Compound & Space group & Case & Functional & Remark & Formation energy [eV] \\
\hline
BiSb$_3$SeTe$_5$ & No. 8 & neutral Te vacancy (site 1 of 5), relative to the pure elements, supercell of 30 atoms & PBE+D3(BJ) & - & 1.55 \\
galena (PbS) & Fm-3m & neutral Pb vacancy, 32-atom cell, Pb-rich & PBE & - & 2.37 \\
In$_3$GaP$_4$ & No. 8 & neutral In-on-Ga antisite defect, relative to the pure elements, supercell of 32 atoms & PBEsol & - & 0.26 \\
wurtzite MgSe & P63mc & neutral Cu interstitial, 36-atom cell, Mg-rich & RPBE & doubtful: it includes the strain energy of another functional's geometry & 2.51 \\